PBE gives Ba4Al2TaNbO12 (No. 139) a mean atomic volume of 13 Å3/atom. PBEsol predicts that a (111) slab of NaTh3 (No. 221) (14.3 Å film) has a surface energy σ of 0.9 J/m2. MACE-MPA-0 (machine-learned potential) gives CaMg9FeCo (No. 187) a K0 of 35 GPa. mBJ gives BaCaHf2O6 (I-42m) an electron band mass of 1.09 m_e. r2SCAN+D3(BJ)-ATM gives TiTaO4 (No. 14) a net magnetic moment μ of 0.2 μ_B/atom. PBE gives a (001) slab of Hf2TaC3 (No. 139) (13.6 Å film) (remark: doubtful: it includes the strain energy of another functional's geometry) a surface energy σ of 1.7 J/m2. optB86b-vdW predicts that an atomically thin sheet of molybdenum sulfoselenide (No. 12) (1 layer) has a VBM depth below vacuum of 5.7 eV. SevenNet-0 (machine-learned potential) gives a (110) slab of B2 RuTi (10.9 Å film) a surface energy σ of 1.7 J/m2. TPSS predicts that an Al_Si center (site 2 of 5) in Ge7Si5 (No. 156) (1 in 15) (remark: doubtful: it includes the strain energy of another functional's geometry) has a ΔE_sub of 0.3 eV. HSE06 gives a (101) slab of germanium(IV) oxide (about 7 Å thick, with Se for the outermost O) a VBM depth below vacuum of 5.8 eV. PBEsol predicts that the (001) surface of rock-salt KCl (Fm-3m) (6.2 Å film) has a VBM depth below vacuum of 6.3 eV. In the lab, KCl (Fm-3m) shows an ionisation energy of 8.72 eV (photoelectric threshold). PBE gives a (11-20) slab of AgAl (No. 187) (8.9 Å film) a density of states within about 0.2 eV of the Fermi energy of 0.370 states/eV per atom.